Computed values

crystal & symmetry & system & functional & remark & result \\
\hline
monoclinic Sn2TeSe & Pm, No. 6 & (010) face & r2SCAN+rVV10 & - & surface energy 0.38 J/m2 \\
monoclinic Al2Ga2GeO8 & C2/m, No. 12 & - & DFT (r2SCAN) & - & shear modulus 98 GPa; Young's modulus 249 GPa \\
GaSi2P & R3m & - & an optimally tuned hybrid (PBE-based) & - & tuned share of exact exchange at short range 22.8 %; spread of the Wannier function that it's tuned on 4.21 Å² \\
orthorhombic FeMnNiS4 & Imma, No. 74 & - & r2SCAN, Reuss's bound at 300 K & - & Reuss bulk modulus at 300 K by r2SCAN 79.9 GPa \\
chalcopyrite SnBeAs2 & I-42d, No. 122 & - & r2SCAN+rVV10 & - & lattice thermal conductivity in its best direction at 300 K by the Boltzmann equation in r2SCAN 26.34 W/(m K) \\
trigonal Al3Mn4Ti2 & P-3m1, No. 164 & (11-20) face & DFT (r2SCAN) & - & work function 4.24 eV \\
monoclinic V4NiCuO12 & C2, No. 5 & - & r2SCAN+U & - & shear modulus 34 GPa; Young's modulus 89 GPa \\
orthorhombic HfAs2 & Pnma, No. 62 & - & r2SCAN with the coupling to phonons & - & Sommerfeld coefficient γ in r2SCAN 0.74 mJ/(mol K²) \\
hexagonal FeTaB & P-62m, No. 189 & - & DFT (r2SCAN) & - & largest atomic moment 1.64 μB; magnetisation 0.12 T; size of the spin polarisation at Fermi level 28 %; lead of parallel spins over the best other order -107 meV per magnetic atom \\
orthorhombic ZnCd2S3 & Imm2, No. 44 & - & DFT (r2SCAN) & - & net magnetic moment 0.00 μB/atom \\
rhombohedral TlSbO3 & R-3, No. 148 & - & hybrid DFT (HSE06) & - & calculated band gap 3.20 eV \\
B20 OsSi & - & (221) face & DFT (r2SCAN) & may be polar & surface energy 2.54 J/m2 \\
orthorhombic Ga3Co2Tm & Cmcm, No. 63 & - & DFT (r2SCAN) & 4f moments left out & largest atomic moment 0.79 μB; magnetisation 0.00 T; size of the spin polarisation at Fermi level 0.00 %; lead of parallel spins over the best other order -10 meV per magnetic atom \\
tetragonal Nb2Bi2PbO9 & I4/mmm, No. 139 & - & DD-r2SCANH with spin-orbit coupling & - & excess of the least direct gap over the band gap by DD-r2SCANH 1.18 eV \\
orthorhombic Nb2CaO4 & Pbcm, No. 57 & - & DFT (r2SCAN) & - & lattice thermal conductivity along a at 300 K by the Boltzmann equation in r2SCAN 34.39 W/(m K); lattice thermal conductivity along b at 300 K by the Boltzmann equation in r2SCAN 11.41 W/(m K); lattice thermal conductivity along c at 300 K by the Boltzmann equation in r2SCAN 32.03 W/(m K); free path beyond which half of the heat is carried at 300 K by the Boltzmann equation in r2SCAN 68.2 nm; mean lattice thermal conductivity with one isotope of each element at 300 K by the Boltzmann equation in r2SCAN 26.48 W/(m K); share of the heat-carrying phonons' scattering that is by four-phonon collisions at 300 K by the Boltzmann equation in r2SCAN 3.3 % \\
tetragonal Hf2Ge & I4/mcm, No. 140 & - & Eliashberg theory (on r2SCAN's linear response, with PBEsol's spin-orbit correction) & - & Sommerfeld coefficient γ in r2SCAN, with any correction for spin-orbit coupling 4.03 mJ/(mol K²); superconducting temperature by anisotropic Eliashberg theory in r2SCAN, with any correction for spin-orbit coupling 0.0 K; electron-phonon coupling λ 0.32; superconducting temperature by isotropic Eliashberg theory in r2SCAN, with any correction for spin-orbit coupling 0.0 K; product of λ and the phonons' mean square energy in r2SCAN, with any correction for spin-orbit coupling 80 meV²; logarithmic mean energy of the phonons that couple 14.3 meV \\